Calculated properties

1. TiPdGe (P-62m, hexagonal), -3% uniaxial strain along [11-20], other dimensions held: AM05 density of states within about 0.2 eV of the Fermi energy 0.484 states/eV per atom
2. ZrTi2Si2Ge (Cmmm), at 5 GPa: r2SCAN+rVV10 density of states within about 0.2 eV of the Fermi energy 0.483 states/eV per atom
3. SnHgTeSe, sheet, -0.75% uniaxial strain in its plane, at right angles to a shortest lattice vector: LDA (remark: doubtful: the k-mesh, or the interpolation on it, may be too coarse) density of states within about 0.2 eV of the Fermi energy 0.416 states/eV per atom
4. PtNiGeSi (P21/m, monoclinic), +1.5% uniaxial strain along [010]: PBEsol density of states within about 0.2 eV of the Fermi energy 0.357 states/eV per atom, elastic strain energy 1.212 meV/atom, uniaxial stress (+ tensile, − compressive) 1.623 GPa